| Crystal | Space group | System | Method | Remark | Result |
|---|---|---|---|---|---|
| ilmenite NaSbO$_{3}$ | - | - | r²SCAN | doubtful | orientationally averaged effective hole mass (harmonic average) 4.285 m_0 |
| InGaS2 | R3m | - | PBE+D3(BJ) | - | elastic tensor component C$_{13}$ 12.28 GPa; elastic tensor component C$_{33}$ 38.06 GPa; elastic tensor component C$_{44}$ 10.37 GPa |
| La$_{2}$NiGeO$_{6}$ | P4/mmm, No. 123 | - | GGA-PBEsol | - | magnetic moment per atom 0.06 μB per atom |
| CoPt$_{2}$Ni | Cm, No. 8 | -1.5% strain along [100], no Poisson relaxation | GGA-PBE | - | magnetic moment per atom 0.80 μB per atom |